intermetallic HfAl [Cmcm, No. 63], Al-rich by 0.2 at.%
functional: RPBE + transition-state theory with r2SCAN vibrations
remark: the same calculation in r2SCAN missed its lab check on diffusion in compounds; a lower path may exist
local Arrhenius slope at 300 °C, as an activation energy, of the net-transport (not tracer) diffusivity of Al in the b direction: 3.86 eV
log₁₀ of the b-axis Al diffusivity for net mass transport (not the tracer diffusivity) in cm²/s at 100 °C: -53.2
log₁₀ of the b-axis Al diffusivity for net mass transport (not the tracer diffusivity) in cm²/s at 300 °C: -35.0
log₁₀ of the b-axis Al diffusivity for net mass transport (not the tracer diffusivity) in cm²/s at 400 °C: -30.0

intermetallic Al3Y [P63/mmc, No. 194], Y-rich by 0.2 at.%
functional: r2SCAN + transition-state theory with r2SCAN vibrations
remark: this method missed its lab check on diffusion in compounds; a lower path may exist
Ea(Al, ∥ c, 300 °C) for net transport, non-tracer: 1.58 eV
lg D of Al parallel to c at 100 °C, mass-transport diffusivity rather than tracer diffusivity, D in cm² s⁻¹: -24.5
lg D of Al parallel to c at 300 °C, mass-transport diffusivity rather than tracer diffusivity, D in cm² s⁻¹: -17.3
lg D of Al parallel to c at 400 °C, mass-transport diffusivity rather than tracer diffusivity, D in cm² s⁻¹: -15.2
D0 of Al for net transport (not tracer), ∥ c: 0.0003 cm²/s
activation volume ΔV* of the net-transport diffusion coefficient of Al along c (not the tracer coefficient): 0.44 atomic volumes

intermetallic Al8Mo3 [C2/m, No. 12], 0.2 at% Al above stoichiometry, axes chosen so that β = 101°
functional: r2SCAN + transition-state theory with r2SCAN vibrations
remark: this method missed its lab check on diffusion in compounds; a lower path may exist
diffusion activation energy Q of Al along [100] for net transport, not tracer diffusion, at 300 °C: 3.87 eV
log10 of the mass-transport (non-tracer) diffusion coefficient of Al along the a axis in cm²/s at 100 °C: -51.8
log10 of the mass-transport (non-tracer) diffusion coefficient of Al along the a axis in cm²/s at 300 °C: -33.5
log10 of the mass-transport (non-tracer) diffusion coefficient of Al along the a axis in cm²/s at 400 °C: -28.4
D0 of Al along the a axis for net transport (not tracer diffusion): 4 cm²/s
activation volume for net-transport (non-tracer) diffusion of Al along the a axis: 0.80 atomic volumes

tantalum trialuminide (Al3Ta) [I4/mmm, No. 139], Al-rich by 0.2 at.%, D0_22 phase
functional: RPBE + transition-state theory with r2SCAN vibrations
remark: the same calculation in r2SCAN missed its lab check on diffusion in compounds; a lower path may exist
activation energy for net-transport (non-tracer) diffusion of Al in the basal plane at 300 °C: 2.76 eV
common logarithm of the basal-plane net-transport diffusivity (not the tracer value) of aluminum in cm²/s at 100 °C: -37.6
common logarithm of the basal-plane net-transport diffusivity (not the tracer value) of aluminum in cm²/s at 300 °C: -24.5
common logarithm of the basal-plane net-transport diffusivity (not the tracer value) of aluminum in cm²/s at 400 °C: -20.9